Calculated properties

CsLaZnTe3 in Cmcm | DFT-r2SCAN | lattice thermal conductivity in its best direction at 300 K by the Boltzmann equation in r2SCAN: 1.15 W/(m K) | rise in the lattice thermal conductivity in r2SCAN at 300 K with one isotope of each element: 0.5 %
Sm₃Co₆Sn₅ in No. 71 | DFT-r2SCAN (remark: 4f moments left out) | largest atomic moment: 1.91 μB | magnetisation: 0.00 T | size of the spin polarisation at Fermi level: 0.00 % | lead of parallel spins over the best other order: -42 meV per magnetic atom
SrTh2Te5 in P21/c | r2SCAN+rVV10 | formation energy: -1.59 eV/atom
Ca₂Ru₃CuGe₄ in No. 115 | DFT-r2SCAN | shear modulus: 47 GPa | Young's modulus: 123 GPa
Zn₂AsN₃ in No. 36 | DFT-r2SCAN | shear modulus: 88 GPa | Young's modulus: 226 GPa
Ti₄CuO₂ in No. 63 | DFT-r2SCAN | net magnetic moment: 0.00 μB/atom
CaNi₂Si(0001) surface in No. 194, no spin | DFT-r2SCAN | work function: 2.27 eV
AlTiN₂ in No. 166 | anisotropic Eliashberg theory in r2SCAN | superconducting temperature by anisotropic Eliashberg theory in r2SCAN, with any correction for spin-orbit coupling: 2.5 K
Pd₃S₂ in No. 155 | r2SCAN, with independent particles | film's extinction coefficient k at 248 nm: 1.08 | film's refractive index n at 248 nm: 1.93
Mg₂CdSe₃ in No. 36 | G₀W₀@r2SCAN (with r2SCAN's spin-orbit coupling added) | theoretical least direct gap by G0W0 with spin-orbit coupling: 3.50 eV | theoretical excess of the least direct gap over the band gap by G0W0 with spin-orbit coupling: 0.00 eV
Cu₃SiS₄ in No. 121 | DFT-r2SCAN | formation energy: -0.54 eV/atom
Zn2SiSe4 in I-4, temperature: 300 | Boltzmann equation in r2SCAN | mean lattice thermal conductivity in r2SCAN at 300 K: 7.18 W/(m K) | lattice thermal conductivity in its worst direction at 300 K by the Boltzmann equation in r2SCAN: 6.24 W/(m K) | ratio of the best direction's lattice thermal conductivity to the worst's at 300 K by the Boltzmann equation in r2SCAN: 1.23 | mean width of the phonons, as a share of their frequency, at 300 K by the Boltzmann equation in r2SCAN: 0.87 % | share of the lattice thermal conductivity that is tunnelling between modes at 300 K by the Boltzmann equation in r2SCAN: 0.86 %
(XeF2)(N2O4) in P-1 | DFT-HSE06 | theoretical least direct gap: 4.03 eV
LaAu in No. 63 | Meep, on r2SCAN | wire-grid extinction ratio at 193 nm: 21.7 dB | wire-grid transmittance at 193 nm: 28 %
Sc₄AsS₂ in No. 63 | r2SCAN, from the optical spectrum | plasma energy of the free electrons: 2.25 eV
tin disulfide(2 1 0) surface in No. 227 | DFT-r2SCAN | surface energy: 0.37 J/m2
Ba4Rh3C5 in C2/m | DFT-r2SCAN | density: 5.95 g/cm³ | energy above competing phases: -19 meV/atom | cohesive energy: 5.41 eV/atom | states at Fermi level: 0.37 per eV per atom
SrNiAs₂ in No. 63 | r2SCAN+rVV10, for the best-conducting or the mean polarisation (remark: above a zero of ε1 at 3.03 eV that is too damped to count) | energy of the lowest plasmon for the best-conducting or the mean polarisation: 15.28 eV
mullite-type Bi₂Al₄O₉ | DFT-HSE06 | net magnetic moment: 0.00 μB/atom
lithium borocarbide in No. 194 | DFT-r2SCAN | electron-phonon coupling λ with 0.05 holes per atom in r2SCAN: 0.725 | logarithmic mean energy of the phonons that couple with 0.05 holes per atom in r2SCAN: 68.9 meV | superconducting temperature by anisotropic theory with 0.05 holes per atom in r2SCAN: 76.2 K | superconducting temperature with 0.05 holes per atom in r2SCAN: 29.3 K
ScMoGe in Pnma | Meep, on r2SCAN | wire-grid extinction ratio at 365 nm: 32.0 dB | wire-grid transmittance at 365 nm: 65 %
MgHgTe₂ in No. 122, temperature: 300 | DFT-PBEsol | lattice thermal conductivity in its best direction at 300 K by the Boltzmann equation in PBEsol: 0.91 W/(m K) | mean lattice thermal conductivity with one isotope of each element at 300 K by the Boltzmann equation in PBEsol: 0.91 W/(m K) | share of the heat-carrying phonons' scattering that is by four-phonon collisions at 300 K by the Boltzmann equation in PBEsol: 32.6 % | free path beyond which half of the heat is carried at 300 K by the Boltzmann equation in PBEsol: 51.8 nm | lattice thermal conductivity along a at 300 K by the Boltzmann equation in PBEsol: 0.90 W/(m K) | lattice thermal conductivity along b at 300 K by the Boltzmann equation in PBEsol: 0.90 W/(m K)
GaZrSe in No. 129 | DFT-r2SCAN | density: 6.85 g/cm³ | energy above competing phases: 33 meV/atom | cohesive energy: 4.77 eV/atom | states at Fermi level: 0.49 per eV per atom
Nb₈V in No. 139 | r2SCAN, for the best-conducting or the mean polarisation (remark: above a zero of ε1 at 4.11 eV that is too damped to count) | energy of the lowest plasmon for the best-conducting or the mean polarisation: 10.64 eV